Simulation summary

In₂GaAs₂Sb (space group No. 164), -2.4% biaxial strain in the (0001) plane, other dimensions held; r²SCAN (remark: without LO-TO splitting); top optical phonon 162 cm⁻¹
NiSi₂ (nickel disilicide) (space group No. 225); PW91; density of states at the Fermi level 0.288 states/eV per atom; mean Fermi velocity 6.763 10⁵ m/s
Cs₂Ge₂Cl₃Br₃ (space group No. 8); GGA-PBEsol; lattice constant a 7.665 Å; lattice constant b 7.645 Å; lattice constant c 10.90 Å; density 3.937 g/cm³; mean distance to the nearest neighbour 2.750 Å; β of the conventional cell 90.39 °
BaNi2Nb2O9 (space group Cmc21); PBE+U; volume 13.6 Å³ per atom